* AsP, Ge_As in a sheet, 6.25% Ge doping: r²SCAN CBM depth below vacuum 4.82 eV
* Al5As3Sb2 (Cm), (010) surface, 8.3 Å film: PBEsol+D3 CBM depth below vacuum 4.15 eV
* MgBi2F12 (P-1), sheet, 1 layer: HSE06+D3 CBM depth below vacuum 7.29 eV
* monoclinic K2HgCl4 (C2/m), (0 1 0) surface plane, 10.4 Å thick: LDA CBM depth below vacuum 4.65 eV
* orthorhombic Al2MnWO8 (Cmmm), (0 1 0) surface plane, 9.7 Å thick: GGA-PBEsol CBM depth below vacuum 6.47 eV
* monoclinic Pb2HgO2Cl2 (C2/m), (1 1 0) surface plane, 11.0 Å thick: SCAN+rVV10 CBM depth below vacuum 3.72 eV
* orthorhombic In2AlNP2 (Imm2), (1 0 0) surface plane, 9.4 Å thick: HSEsol CBM depth below vacuum 4.08 eV
* tetragonal LiZnPO4 (I-4), (1 0 0) surface plane, 11.8 Å thick: LDA CBM depth below vacuum 4.14 eV
* trigonal Ca2SnTe3 (P-3m1), (11-20) surface plane, 13.4 Å thick: MS1 CBM depth below vacuum 2.96 eV
* monoclinic Ta2W2S7Se (Cm), 2D sheet, N = 2 layers: HISS (remark: doubtful) CBM depth below vacuum 5.82 eV
* orthorhombic Cd2SSe (Pmmn), (1 0 0) surface plane, 7.8 Å thick: r²SCAN CBM depth below vacuum 4.77 eV
* Sr3AsBi (Pmmn), (100) surface, 9.6 Å film: r²SCAN+SOC CBM depth below vacuum 3.35 eV
* orthorhombic TlCdBr3 (Pnma), (0 1 0) surface plane, 6.1 Å thick: N12 CBM depth below vacuum 3.15 eV
* orthorhombic SnGeSi (Imma), (0 1 0) surface plane, film thickness: 6.3 Å, termination: H: HSE06 CBM depth below vacuum 3.46 eV
* triclinic KHSeO3 (P-1), (1 1 0) surface plane, 10.0 Å thick: r²SCAN+D4 CBM depth below vacuum 2.04 eV
* tetragonal In4GaNAs4 (I-4), (1 0 0) surface plane, 13.6 Å thick: LDA CBM depth below vacuum 4.40 eV
* orthorhombic SnGe3 (Pmm2), (1 1 0) surface plane, film thickness: 3.5 Å, termination: H: r²SCAN+SOC CBM depth below vacuum 3.06 eV
* CdZnS2, (110) thin film, approximately 10 Å in thickness, {21-30}-oriented in the parent hexagonal frame, oxygen in place of the outermost sulfur: GGA-PBEsol CBM depth below vacuum 4.23 eV
* InGa2As2Sb (Imm2), (100) surface, 4.2 Å film: GGA-PBEsol CBM depth below vacuum 3.80 eV
* monoclinic Cd4ZnTe5 (Cm), (0 1 0) surface plane, 4.5 Å thick: GGA-PBEsol CBM depth below vacuum 3.32 eV
* Pb3CdS2Se2 (R-3m), (11-20) surface, 10.4 Å film: GGA-PBEsol CBM depth below vacuum 4.17 eV
* monoclinic LiCrGe2O6 (C2/c), (0 1 0) surface plane, 8.5 Å thick: r²SCAN CBM depth below vacuum 4.02 eV
* triclinic Sr2CrN3 (P-1), (0 0 1) surface plane, 18.1 Å thick: r²SCAN+rVV10 CBM depth below vacuum 2.29 eV
* trigonal K3Cl2I (P-3m1), (11-20) surface plane, 6.9 Å thick: LDA CBM depth below vacuum 2.09 eV